When a neutral calcium vacancy defect in Ca4MgAu (#216) (site 24f at 0.31 0 0, Ca-rich) is calculated with r²SCAN, the defect formation energy is 1.14 eV. We ran r²SCAN on a neutral Ge vacancy in GeSi3 (P-4m2) (Ge-rich) and found that its defect formation energy is 3.99 eV.